Compound, Symmetry, Case, Theory, Remark, Result
hexagonal Ba2Ag2CSe, P-6m2, at 1.5 GPa, GGA-PBE, doubtful, "near-Fermi-level density of states (DOS, window half-width ≈ 0.2 eV) 0.097 states/eV per atom"
B2 NiMn, -, shear strain of +4.5% between the [001] and [110] directions, WC, -, "near-Fermi-level density of states (DOS, window half-width ≈ 0.2 eV) 0.750 states/eV per atom; spin polarisation near the Fermi level -64.38 %; maximum spin magnetic moment on a single atom 3.428 Bohr magnetons; energy relative to the unstrained structure 8.655 meV atom⁻¹; shear stress 5.257 GPa"